Crystal & System & Theory & Remark & ¹¹⁵In nuclear quadrupole coupling constant (C_Q) [MHz] \\
\hline
amorphous InGaZnO$_4$ cooled from the melt at 3 K/ps & In atom (bonded to 5 O; to 6 O without the defect; 1.96 Å from the defect) at an O vacancy holding one H (charge -1; as H on metal; the missing O was bonded to 3 In; nearest metals In at 1.9 Å, In at 1.9 Å, In at 2.0 Å, Zn at 2.9 Å and Ga at 3.5 Å) & HSE06 on r2SCAN geometries & such values missed their lab check, which had only other elements; a learned potential made the glass; metals trap two of the electrons, and in HSE06 such forms are almost never as stable as charge +1; includes a lasting rearrangement of the glass & -154 \\